underdense amorphous InGaZnO<sub>4</sub> of density 5.53 g/cm³, O atom (bonded to 2 Ga; to 1 In and 3 Ga without the defect; 2.39 Å from the defect) at an O vacancy (charge 0; the missing O was bonded to 2 In and 2 Ga; nearest metals Ga at 1.7 Å, In at 1.8 Å, In at 2.4 Å, Ga at 2.5 Å and In at 3.3 Å) by r²SCAN (remark: such values missed their lab check; a learned potential made the glass) => C_Q (e²qQ/h) of ¹⁷O 4.01 MHz, η (EFG) 0.82